First-principles data

TiWAl6 (P4/mmm), Mo substituting for W, 1 in 4
functional: DFT (r2SCAN)
unit-cell parameter a: 3.797 Å
unit-cell parameter c: 8.399 Å
doped-site bond distance d_avg, averaged over the 12 nearest neighbours: 2.787 Å
ΔV/V (per-atom volumes): 0.013 %

Ag7Li (Fm-3m)
functional: DFT (LDA)
unit-cell parameter a: 7.958 Å